Relaxed structures from a DFT study of an ordered monolayer of the carboxylic acid C7HF5O2 (R-COOH → RCOO* + ½ H2, R = pentafluorophenyl) on bare Au(111)

They can include metastable forms, forms that only their symmetry keeps from distorting, and reference structures, such as a clean host or a free molecule. Many lattices were held, and may come from another functional. Learned potentials proposed many of the starting structures, and made any amorphous part.

A slab (28 Au, 14 C, 10 F and 4 O atoms), relaxed in rev-vdW-DF2 with the first 14 atoms held:
56
Lattice="-7.2484 2.5109 0 -5.7987 -5.0219 0 0 0 36" pbc="T T F"
Au -8.698 -3.348 1
Au -5.799 -3.348 1
Au -10.148 -0.837 1
Au -7.248 -0.837 1
Au -4.349 -0.837 1
Au -1.45 -0.837 1
Au -5.799 1.674 1
Au -7.248 -4.185 3.367
Au -11.598 -1.674 3.367
Au -8.698 -1.674 3.367
Au -5.799 -1.674 3.367
Au -2.899 -1.674 3.367
Au -7.248 0.837 3.367
Au -4.349 0.837 3.367
Au -7.224 -2.548 5.736
Au -8.699 -0.04 5.738
Au -5.792 0.005 5.744
Au -2.89 -0.034 5.731
Au -4.35 -2.556 5.762
Au -10.145 -2.522 5.772
Au -7.259 2.466 5.78
Au -8.679 -3.418 8.13
Au -5.78 -3.386 8.131
Au -7.224 -0.92 8.119
Au -4.361 -0.872 8.113
Au -1.49 -0.916 8.117
Au -10.1 -0.922 8.154
Au -5.796 1.582 8.157
O -5.8 -3.701 10.312
O -5.938 1.95 10.345
O -1.681 -1.11 10.355
O -10.088 -0.574 10.395
C -12.447 -2.161 10.874
C -9.593 0.472 10.914
F -3.236 0.433 12.028
C -12.62 -2.247 12.362
C -2.601 -1.846 12.382
F -6.428 0.401 12.393
F -5.824 -2.408 12.595
F -9.266 -1.592 12.899
C -3.043 -0.606 12.865
C -6.699 1.55 13.043
C -5.715 -3.637 13.137
C -9.703 -0.381 13.301
C -3.338 -0.416 14.212
C -6.905 1.446 14.416
C -5.922 -3.726 14.513
C -9.981 -0.203 14.655
F -3.778 0.78 14.653
F -6.805 0.249 15.029
C -3.18 -1.472 15.111
C -5.792 -4.955 15.156
F -6.224 -2.624 15.228
F -9.833 -1.222 15.523
F -3.457 -1.295 16.411
F -0.2 -0.028 16.479

A slab (28 Au, 14 C, 10 F and 4 O atoms), relaxed in rev-vdW-DF2 with the first 14 atoms held:
56
Lattice="-2.8994 10.0437 0 -4.3491 -2.5109 0 0 0 36" pbc="T T F"
Au -4.349 -0.837 1
Au -1.45 -0.837 1
Au -2.899 1.674 1
Au -4.349 4.185 1
Au -1.45 4.185 1
Au -5.799 6.696 1
Au -2.899 6.696 1
Au -2.899 -1.674 3.367
Au -4.349 0.837 3.367
Au -1.45 0.837 3.367
Au -5.799 3.348 3.367
Au -2.899 3.348 3.367
Au -4.349 5.859 3.367
Au -2.899 8.37 3.367
Au -4.347 -2.488 5.742
Au -2.918 0.023 5.736
Au -4.359 7.552 5.737
Au -4.377 2.548 5.782
Au -1.437 2.539 5.779
Au -2.896 5.035 5.752
Au -5.772 5.062 5.794
Au -1.461 -0.784 8.095
Au -2.912 1.681 8.116
Au -2.921 6.788 8.11
Au -4.369 -0.79 8.166
Au -4.357 4.238 8.165
Au -1.478 4.243 8.16
Au -5.804 6.767 8.177
O -4.227 -1.049 10.403
O -4.055 4.173 10.365
O -1.769 4.307 10.363
O -5.921 7.036 10.419
C -2.912 4.251 10.921
C -3.619 -2.021 10.951
C -2.913 4.285 12.422
C -3.604 -1.991 12.456
F -4.146 7.665 12.528
F -1.61 0.912 12.552
F -4.885 1.389 12.588
F -5.291 4.677 12.565
C -0.424 0.754 13.185
C -1.731 4.121 13.171
C -4.095 4.495 13.16
C -5.319 7.865 13.174
C -0.421 0.794 14.576
C -1.726 4.167 14.563
C -4.097 4.547 14.551
C -5.293 7.921 14.565
F -4.917 1.491 15.241
F -5.255 4.756 15.219
F -4.129 7.757 15.233
C -3.574 -1.894 15.27
F -1.572 0.995 15.255
C -2.911 4.385 15.261
F -3.56 -1.847 16.611
F -2.91 4.437 16.6

A slab (28 Au, 14 C, 10 F and 4 O atoms), relaxed in rev-vdW-DF2 with the first 14 atoms held:
56
Lattice="-7.2484 2.5109 0 -5.7987 -5.0219 0 0 0 36" pbc="T T F"
Au -8.698 -3.348 1
Au -5.799 -3.348 1
Au -10.148 -0.837 1
Au -7.248 -0.837 1
Au -4.349 -0.837 1
Au -1.45 -0.837 1
Au -5.799 1.674 1
Au -7.248 -4.185 3.367
Au -11.598 -1.674 3.367
Au -8.698 -1.674 3.367
Au -5.799 -1.674 3.367
Au -2.899 -1.674 3.367
Au -7.248 0.837 3.367
Au -4.349 0.837 3.367
Au -7.239 -2.534 5.745
Au -8.705 -0.024 5.722
Au -5.77 -0.027 5.739
Au -7.237 2.491 5.721
Au -10.128 -2.51 5.793
Au -4.359 -2.542 5.783
Au -2.909 -0.014 5.765
Au -8.69 -3.355 8.144
Au -5.822 -3.412 8.128
Au -1.416 -0.901 8.091
Au -7.219 -0.84 8.108
Au -5.803 1.645 8.14
Au -10.127 -0.85 8.161
Au -4.336 -0.838 8.153
O -6.137 -3.671 10.374
O -8.412 -3.365 10.368
O -4.374 -1.184 10.354
O -10.239 -0.501 10.359
C -7.288 -3.592 10.905
C -3.772 -2.165 10.899
F -8.166 1.421 12.066
F -10.872 -2.211 12.238
C -7.345 -3.84 12.392
C -4.017 -2.354 12.366
F -4.512 -0.032 12.734
F -7.992 -1.593 12.823
C -1.275 -0.087 12.903
C -11.163 -1.115 12.959
C -4.399 -1.29 13.202
C -7.75 -2.843 13.278
C -11.413 -1.312 14.315
C -1.425 -0.37 14.259
C -7.896 -3.098 14.639
C -4.645 -1.475 14.562
F -8.449 0.898 14.732
F -11.335 -2.55 14.845
C -7.637 -4.38 15.129
C -4.525 -2.746 15.122
F -4.983 -0.428 15.341
F -8.275 -2.118 15.482
F -4.777 -2.936 16.427
F -1.986 0.378 16.438

A slab (32 Au, 14 C, 10 F and 4 O atoms), relaxed in rev-vdW-DF2 with the first 16 atoms held:
60
Lattice="0 10.0437 0 -5.7987 0 0 0 0 36" pbc="T T F"
Au -2.899 1.674 1
Au 0 1.674 1
Au -4.349 4.185 1
Au -1.45 4.185 1
Au -2.899 6.696 1
Au 0 6.696 1
Au -4.349 9.207 1
Au -1.45 9.207 1
Au -4.349 0.837 3.367
Au -1.45 0.837 3.367
Au -2.899 3.348 3.367
Au 0 3.348 3.367
Au -4.349 5.859 3.367
Au -1.45 5.859 3.367
Au -2.899 8.37 3.367
Au 0 8.37 3.367
Au -2.891 0.054 5.74
Au -4.361 2.564 5.712
Au -1.455 2.586 5.737
Au -0.02 5.081 5.737
Au -5.795 0.031 5.778
Au -2.907 5.097 5.754
Au -4.321 7.598 5.785
Au -1.458 7.602 5.779
Au -2.936 1.777 8.075
Au -0.015 1.759 8.119
Au -4.396 4.228 8.125
Au -1.482 4.221 8.148
Au -5.795 6.746 8.101
Au -2.929 6.715 8.191
Au -4.346 9.263 8.162
Au -1.451 9.267 8.157
O -4.015 9.682 10.339
O -1.536 4.484 10.39
O -2.374 6.615 10.403
O -1.719 9.644 10.354
C -1.711 5.643 10.887
C -2.865 9.867 10.857
F -4.986 4.416 11.606
F -0.851 1.676 11.797
C -2.876 0.453 12.221
C -0.991 5.906 12.179
C -5.566 5.279 12.468
C -1.884 1.371 12.607
F -2.646 7.46 12.938
F -4.899 9.38 12.86
C -3.922 0.226 13.129
C -1.466 6.828 13.122
C -4.869 5.545 13.642
C -1.944 2.041 13.827
F -3.696 4.919 13.892
F -0.99 2.938 14.16
C -0.779 7.111 14.298
C -3.986 0.877 14.357
C -5.368 6.468 14.557
C -2.996 1.794 14.707
F -5.002 0.623 15.208
F -1.275 8.003 15.178
F -4.681 6.741 15.678
F -3.055 2.435 15.885

A slab (32 Au, 14 C, 10 F and 4 O atoms), relaxed in rev-vdW-DF2 with the first 16 atoms held:
60
Lattice="-5.7988 5.0219 0 -5.7987 -5.0219 0 0 0 36" pbc="T T F"
Au -5.799 -3.348 1
Au -10.148 -0.837 1
Au -7.248 -0.837 1
Au -4.349 -0.837 1
Au -1.45 -0.837 1
Au -8.698 1.674 1
Au -5.799 1.674 1
Au -2.899 1.674 1
Au -8.698 -1.674 3.367
Au -5.799 -1.674 3.367
Au -2.899 -1.674 3.367
Au -10.148 0.837 3.367
Au -7.248 0.837 3.367
Au -4.349 0.837 3.367
Au -1.45 0.837 3.367
Au -5.799 3.348 3.367
Au -7.265 -2.528 5.744
Au -4.355 -2.493 5.742
Au -8.71 -0.027 5.74
Au -5.811 5.003 5.708
Au -5.832 -0.028 5.782
Au -2.918 0.002 5.766
Au -7.247 2.478 5.763
Au -4.366 2.471 5.776
Au -5.818 -3.419 8.105
Au -7.356 -0.875 8.131
Au -4.392 -0.917 8.122
Au -1.472 -0.869 8.133
Au -10.225 -0.84 8.13
Au -8.749 1.64 8.145
Au -2.922 1.639 8.138
Au -5.862 1.659 8.155
O -4.4 -0.578 10.293
O -5.703 1.31 10.342
O -7.372 -1.164 10.377
O -2.718 1.874 10.381
C -7.905 -2.177 10.924
C -5.02 0.376 10.864
F -1.302 0.487 12.339
C -7.78 -2.245 12.42
C -4.913 0.397 12.361
F -4.457 -1.963 12.5
F -5.336 2.762 12.489
F -8.442 0.037 12.673
C -7.38 -3.427 13.057
C -4.603 -0.762 13.095
C -5.087 1.584 13.094
C -8.035 -1.126 13.222
C -7.223 -3.493 14.439
C -4.471 -0.742 14.482
C -4.962 1.617 14.481
C -7.9 -1.178 14.608
F -1.023 0.387 15.028
C -7.486 -2.363 15.217
F -4.19 -1.877 15.155
C -4.649 0.451 15.179
F -5.108 2.777 15.151
F -8.157 -0.09 15.36
F -4.511 0.482 16.514
F -7.343 -2.416 16.55

A slab (32 Au, 14 C, 10 F and 4 O atoms), relaxed in rev-vdW-DF2 with the first 16 atoms held:
60
Lattice="7.2484 7.5328 0 -2.8994 5.0219 0 0 0 36" pbc="T T F"
Au 0 1.674 1
Au -1.45 4.185 1
Au 1.45 4.185 1
Au 0 6.696 1
Au 2.899 6.696 1
Au 5.799 6.696 1
Au 1.45 9.207 1
Au 4.349 9.207 1
Au 0 3.348 3.367
Au 2.899 3.348 3.367
Au -1.45 5.859 3.367
Au 1.45 5.859 3.367
Au 4.349 5.859 3.367
Au 2.899 8.37 3.367
Au 5.799 8.37 3.367
Au 4.349 10.881 3.367
Au 2.836 4.983 5.729
Au 1.375 7.478 5.74
Au 4.306 7.519 5.739
Au 2.848 9.994 5.745
Au 5.743 10.001 5.742
Au 1.405 2.49 5.792
Au -0.069 4.968 5.784
Au 4.313 12.493 5.75
Au -0.109 1.578 8.09
Au -0.099 6.637 8.139
Au 2.822 6.64 8.074
Au 5.658 6.63 8.139
Au 1.351 9.154 8.109
Au -1.62 4.099 8.152
Au 1.338 4.108 8.163
Au 4.215 9.13 8.166
O -1.367 3.612 10.346
O 1.619 4.715 10.324
O 0.174 6.5 10.34
O 4.474 9.334 10.409
C 1.081 5.752 10.827
C 5.319 10.147 10.901
F 1.571 8.507 11.469
F 5.634 7.493 11.997
C 1.648 6.204 12.142
C 5.733 9.873 12.318
C 1.888 7.566 12.382
F -1.294 4.669 12.829
C 5.858 8.559 12.798
F 1.834 3.972 12.981
C 2.051 5.298 13.132
C -1.201 3.375 13.208
C 2.504 8.003 13.552
F 2.74 9.318 13.747
C 6.258 8.295 14.104
C 2.655 5.717 14.313
C -0.805 3.128 14.518
F 6.38 7.02 14.533
C 2.884 7.078 14.522
C -0.7 1.814 14.971
F -0.517 4.153 15.345
F 3.015 4.82 15.252
F 3.474 7.498 15.656
F -0.312 1.561 16.23

A slab (32 Au atoms), relaxed in rev-vdW-DF2 with the first 16 atoms held:
32
Lattice="-5.7988 5.0219 0 -5.7987 -5.0219 0 0 0 36" pbc="T T F"
Au -5.799 -3.348 1
Au -10.148 -0.837 1
Au -7.248 -0.837 1
Au -4.349 -0.837 1
Au -1.45 -0.837 1
Au -8.698 1.674 1
Au -5.799 1.674 1
Au -2.899 1.674 1
Au -8.698 -1.674 3.367
Au -5.799 -1.674 3.367
Au -2.899 -1.674 3.367
Au -10.148 0.837 3.367
Au -7.248 0.837 3.367
Au -4.349 0.837 3.367
Au -1.45 0.837 3.367
Au -5.799 3.348 3.367
Au -7.253 -2.531 5.747
Au -4.353 -2.527 5.745
Au -8.709 -0.015 5.747
Au -5.808 -0.013 5.746
Au -2.904 -0.015 5.746
Au -7.255 2.497 5.745
Au -4.355 2.495 5.746
Au -5.804 5.005 5.746
Au -5.818 -3.372 8.17
Au -10.169 -0.861 8.169
Au -7.271 -0.863 8.167
Au -4.37 -0.861 8.166
Au -1.469 -0.86 8.168
Au -8.716 1.65 8.167
Au -5.817 1.647 8.164
Au -2.921 1.65 8.167

A slab (20 Au, 7 C, 5 F and 2 O atoms), relaxed in rev-vdW-DF2 with the first 10 atoms held:
34
Lattice="-1.4497 7.5328 0 -4.3491 -2.5109 0 0 0 36" pbc="T T F"
Au -4.349 -0.837 1
Au -1.45 -0.837 1
Au -2.899 1.674 1
Au -4.349 4.185 1
Au -1.45 4.185 1
Au -2.899 -1.674 3.367
Au -4.349 0.837 3.367
Au -1.45 0.837 3.367
Au -2.899 3.348 3.367
Au -1.45 5.859 3.367
Au -5.775 5.028 5.733
Au -2.871 5.008 5.707
Au -2.9 -0.003 5.786
Au -4.308 2.503 5.754
Au -1.417 2.492 5.767
Au -2.891 1.737 8.147
Au -4.318 4.221 8.14
Au -1.431 4.232 8.144
Au -2.855 6.664 8.078
Au -4.315 -0.813 8.198
O -2.592 1.471 10.348
O -0.326 1.148 10.416
C -1.52 0.962 10.816
F -1.364 6.103 11.131
C -1.744 -0.065 11.895
C -2.454 6.274 11.919
F -2.128 4.038 12.665
C -2.831 5.184 12.702
C -2.854 0.011 12.75
F -3.602 1.126 12.811
C -3.952 5.288 13.524
C -3.229 -1.055 13.561
F -4.333 4.245 14.282
F -4.309 -0.958 14.364

A slab (20 Au, 7 C, 5 F and 2 O atoms), relaxed in rev-vdW-DF2 with the first 10 atoms held:
34
Lattice="-1.4497 7.5328 0 -4.3491 -2.5109 0 0 0 36" pbc="T T F"
Au -4.349 -0.837 1
Au -1.45 -0.837 1
Au -2.899 1.674 1
Au -4.349 4.185 1
Au -1.45 4.185 1
Au -2.899 -1.674 3.367
Au -4.349 0.837 3.367
Au -1.45 0.837 3.367
Au -2.899 3.348 3.367
Au -1.45 5.859 3.367
Au -2.866 -0.03 5.715
Au -5.76 4.989 5.74
Au -4.321 2.483 5.756
Au -1.41 2.505 5.764
Au -2.873 4.976 5.78
Au -2.819 1.581 8.13
Au -4.324 4.121 8.133
Au -2.879 6.668 8.121
Au -4.285 -0.893 8.165
Au -1.391 4.095 8.169
O -4.438 3.894 10.346
O -1.357 4.497 10.384
C -5.094 2.965 10.918
C -5.15 3.047 12.418
F -4.488 5.365 12.459
F -1.499 3.265 12.667
C -4.827 4.232 13.107
C -1.18 4.456 13.21
C -4.864 4.313 14.497
C -1.23 4.529 14.6
F -4.538 5.465 15.12
C -5.242 3.203 15.25
F -1.604 3.453 15.323
F -5.287 3.277 16.588

A slab (20 Au, 7 C, 5 F and 2 O atoms), relaxed in rev-vdW-DF2 with the first 10 atoms held:
34
Lattice="-1.4497 7.5328 0 -4.3491 -2.5109 0 0 0 36" pbc="T T F"
Au -4.349 -0.837 1
Au -1.45 -0.837 1
Au -2.899 1.674 1
Au -4.349 4.185 1
Au -1.45 4.185 1
Au -2.899 -1.674 3.367
Au -4.349 0.837 3.367
Au -1.45 0.837 3.367
Au -2.899 3.348 3.367
Au -1.45 5.859 3.367
Au -2.882 -0.009 5.747
Au -5.75 5.016 5.745
Au -2.858 4.995 5.733
Au -4.302 2.528 5.758
Au -1.391 2.489 5.753
Au -2.816 1.666 8.143
Au -1.369 4.178 8.139
Au -2.838 6.67 8.063
Au -4.258 -0.816 8.177
Au -4.252 4.16 8.165
O -0.26 1.106 10.35
O -4.574 4.385 10.414
C -5.561 5.062 10.843
F -1.576 4.755 11.315
C -1.942 7.017 12.035
C -2.134 5.632 12.174
F -0.938 1.656 12.93
C -1.127 0.321 12.965
C -2.957 5.107 13.168
F -3.164 3.779 13.26
C -1.939 -0.187 13.974
C -3.589 5.968 14.064
F -2.525 0.634 14.865
F -4.393 5.469 15.021
